First-principles data

TaRuSb(100) [F-43m] with a RuSe2(100) [Pa-3] overlayer
functional: r2SCAN+rVV10
work of separation W_sep: 2.52 J m-2
shortest interatomic distance across the interface: 2.56 angstrom
interface dipole potential: 0.644 eV

Sn on ZnTe(110)
functional: DFT-r2SCAN
γ_int: 0.462 J m-2

P-3m1 SrZn2As2(0001) on P63mc InN(0001)A
functional: r2SCAN+rVV10 with HSE06 band edges
valence band offset of SrZn2As2 with respect to InN: 1.04 eV
conduction band offset of SrZn2As2 with respect to InN: 1.44 eV

Zn(0001) on Mo2C(101) (ζ-Fe2N structure)
functional: r2SCAN+rVV10
work of separation W_sep: 2.58 J m-2
interfacial work of adhesion (bounded above by 2γ of the metal): 1.15 J m-2
θ_c: 0 degrees
metal–substrate distance: 1.65 angstrom